Simulation summary

## InGaAl2N4 in Pm, neutral Ga-on-Al antisite (site 1 of 2), 32-atom cell, from the pure elements
PBEsol results
defect formation energy: 1.81 eV

## triniobium octachloride in P-3m1, neutral missing Cl atom (VCl) (site 4 of 4), 44-atom cell, Cl-rich
PBE+D3(BJ) results
defect formation energy: 4.21 eV

## trigonal tellurium, neutral F interstitial (F_i), 27-atom cell, from the pure elements
PBE+D4 results
remark: doubtful: it includes the strain energy of another functional's geometry
defect formation energy: -1.62 eV

## TiCuAl4 in I-4m2, neutral missing Ti atom (VTi), 24-atom cell, from the pure elements
PBEsol results
remark: doubtful: it includes the strain energy of another functional's geometry
defect formation energy: 1.73 eV